Simulation summary

## lanthanum-doped Al<sub>0.83</sub>Sc<sub>0.17</sub>N, hexagonal BN-like polymorph with planarity enforced, 16.7% cation-site doping, fully relaxed Al<sub>32</sub>Sc<sub>8</sub>La<sub>8</sub>N<sub>48</sub> supercell, one special quasi-random structure
r2SCAN+rVV10 results
remark: not checked against measurements
lattice constant a: 3.519 Å
lattice constant c: 4.535 Å

## amorphous Si3N4 with 4.3 NH2 and 4.3 NH per nm², reaction Mo(CO)6 → MoC6O6(NH2)* (in which the surface's Si-N bond parts, with what it took from the surface in brackets) at a full inhibitor layer of acetylacetone (enol) (bound by Hacac + NH2* → C5H7O2* + NH3; 3.4 per nm²), 1.16 nm² cell
HSE06-D3(BJ)//r2SCAN+rVV10 results
remark: not checked against measurements; from a constrained structure, not a true saddle; its edge-sharing tetrahedra may be unusually reactive; one patch of a glass that a learned potential made; the slab has a lower form
transition-state energy (relative to the separated reactants): 3.97 eV
activation barrier (from the adsorbed state): 4.47 eV
shift of the transition-state energy by the inhibitor (inhibited less uninhibited surface, each at its best site): 3.09 eV